Calculated properties

## MgPdAuZn, (110) film, about 13 Å thick, with Cu for the outermost Au
r2SCAN results
work function: 4.3 eV

## MgIn2Se4 (I-42m), (101) surface, 20.7 Å film
r2SCAN results
surface energy: 0.5 J/m²

## Sc3Pd2In3 (P-62m), (10-10) face, 6.4 Å film
r2SCAN results
mean distance to the nearest neighbour: 2.746 Å
distance between the film's outermost nuclei: 4.960 Å
shortest distance between two atoms: 2.699 Å

## ZrRuIn (Cmcm), (001) surface, 11.0 Å film
PBEsol results
surface energy: 1.7 J/m²

## Mn3CoSi (P2_13), (001) face, 11.9 Å film
PBEsol results
remark: doubtful
largest spin moment on one atom: 3.249 μB

## RbCO2 (Pbam), neutral point defect V_O (site 1 of 2), 32-atom cell, from the pure elements
MACE-MPA-0 (machine-learned potential) results
formation energy: 4.6 eV

## Ba2AgZn4Al3 (P-4m2), Cd substituting for Ag, 1 in 4
PET-OMat-S (machine-learned potential) results
substitution energy: 0.0 eV

## Co5Ge3 (P6_3/mcm), (10-11) face, 9.3 Å film
r2SCAN+rVV10 results
work function: 4.5 eV

## ScPtGa (P-6m2)
TASK results
density of states within about 0.4 eV of the Fermi level: 0.479 states/eV per atom

## GaAl3BAs5 (R3m), point defect Zn_Ga, 1 in 4
PBEsol results
remark: doubtful: the moment doesn't fit the electron count, so bands are partly filled on this k-mesh
net spin moment of the cell: 0.544 μB
largest spin moment on one atom: 0.038 μB

## MgIn2Bi (P4/mmm), neutral C interstitial, 32-atom cell, from the pure elements
HSE06 results
remark: doubtful: it includes the strain energy of another functional's geometry
formation energy: 3.7 eV

## Sc2NiAl4Si2 (I4/mmm), (101) face, 7.8 Å film
HSE06 results
computed band gap: 0.0 eV